Task: estimate the r2SCAN+rVV10 result for Br1 H2 Tb1 (R-3m, rhombohedral) (for T = 300 K).
Answer: wavenumber below which modes carry 50% of the heat in a polycrystal with 100 nm grains 79 cm-1 and wavenumber below which modes carry 90% of the heat in a polycrystal with 100 nm grains 161 cm-1

Q: What does r2SCAN+rVV10 give for talc-1A (Mg3Si4O10(OH)2) (for T = 300 K)?
A: The wavenumber below which modes carry 50% of the heat in a polycrystal with 100 nm grains is 145 cm-1 and the wavenumber below which modes carry 90% of the heat in a polycrystal with 100 nm grains is 290 cm-1.

Q: What does r²SCAN give for B12 Cl12 Cs2 (R-3, rhombohedral) (for T = 300 K)?
A: The wavenumber below which modes carry 50% of the heat in a polycrystal with 100 nm grains is 19 cm-1 and the wavenumber below which modes carry 90% of the heat in a polycrystal with 100 nm grains is 41 cm-1.

Task: estimate the r²SCAN result for Ge1 O1 S2 Sr1 (P2_12_12_1, orthorhombic) (for T = 300 K).
Answer: wavenumber below which modes carry 50% of the heat in a polycrystal with 100 nm grains 51 cm-1 and wavenumber below which modes carry 90% of the heat in a polycrystal with 100 nm grains 274 cm-1